pristine (111) facet of Al, ordered monolayer of the carboxylic acid C13H23F3O2 (R-COOH → RCOO* + ½ H2, R = 12,12,12-trifluorododecyl), molecules packed at 4.84 per nm², 1 to a cell / r²SCAN+rVV10 on rev-vdW-DF2 geometries (remark: not checked against measurements) / work function of the uncoated surface: 4.21 eV
pristine (110) facet of Cu, ordered monolayer of the carboxylic acid C11H5F17O2 (R-COOH → RCOO* + ½ H2, R = 1H,1H,2H,2H-perfluorodecyl), molecules packed at 3.19 per nm², 2 to a cell / rev-vdW-DF2 (remark: not checked against measurements) / work function of the uncoated surface: 4.73 eV